Calculated properties

We ran HISS on Cl on O's site in amorphous In-Ga oxide (In:Ga = 1:1) (at an O site originally bonded to Ga at 2.02 Å, In at 2.09 Å, In at 2.17 Å, In at 2.33 Å, Fermi level at the conduction band minimum, against ½Cl2 and ½O2) (remark: a learned potential made the glass; not checked against measurements; one site in one model; the ion has left its site, so it's more like an interstitial near a neutral vacancy) and found that its E_f (q = -1) is 2.44 eV.
When an interstitial H2O (molecular or as 2 OH) in a-In-Ga-Zn-O with In:Ga:Zn = 1:4:1 (at a site beside a void where it rests at charge 0 as two hydroxyls, with O bonded to Ga at 2.01 Å, In at 2.11 Å, and O bonded to Ga at 1.93 Å, In at 2.33 Å, Fermi level at the conduction band minimum, against water vapour) is calculated with HSE06 (remark: a learned potential made the glass; not checked against measurements, and a related check on crystals missed; without dispersion; one site in one model), the E_f (q = 0) is -0.51 eV.